Computed values

Crystal, System, Method, Shortest Cl_ads–Ni_surf bond distance [angstrom]
Cl2(ads) on clean Ni(111), "coverage 1.20 per nm², reacted: split into 2 × Cl (on Ni), 1 Cl-Cl bond opened", vdW-DF2, 2.38